Simulation summary

r2SCAN meta-GGA predicts that SrRu2BP (No. 107) has an interband ε_2 at 3 eV of 10 and an interband ε_2 at 5 eV of 5.9. r2SCAN meta-GGA gives La3ScAl8 (No. 156) a 5d-projected electron count per La site in the occupied bands of 2.5, an occupied La 5d band center relative to the Fermi level of -2.03 eV, a 4f-projected electron count per La site in the occupied bands of 0.2, an occupied La 4f band center relative to the Fermi level of -1.29 eV, a 3d-projected electron count per Sc site in the occupied bands of 1.8 and an occupied Sc 3d band center relative to the Fermi level of -1.25 eV. r2SCAN shifted to the HSE06 gap gives low-temperature Ru2Ge3 a theoretical blueshift of the absorption onset from the bandgap of 0.63 eV, a direct absorption onset at α = 10 μm⁻¹ of 1.73 eV, a direct absorption coefficient at 589 nm of 51 per μm and a limiting efficiency of a 0.5-micrometre-thick solar cell based on the direct absorption spectrum of 16.4 %. r2SCAN meta-GGA gives Zr6Tl2H (No. 225) a total DOS at the Fermi energy calculated with SOC of 0.58 per eV per atom. r2SCAN meta-GGA predicts that BaAg4Al4 (No. 137) has a spectral width of the indefinite-permittivity range of 0.00 eV and a mean interband ε″ (800–2500 nm) of 39. r2SCAN+rVV10 predicts that C36H36N2Si2 (No. 2) has a m_e* of 3.10 m_0. r2SCAN+rVV10 gives BaCd2AsP (No. 156) an enthalpy of formation of -0.78 eV per atom. r2SCAN+rVV10 predicts that BaAtF (No. 129) has an electron DOS effective mass of 0.52 m_0, an effective density of states at the conduction band edge at 300 K of 9.4e+18 cm⁻³, a ΔE to next CB of 0.19 eV, a hole effective mass of 1.6 m_0, an effective hole mass for density of states calculations of 3.5 m_0 and an effective density of states for holes at T = 300 K of 1.6e+20 cm⁻³.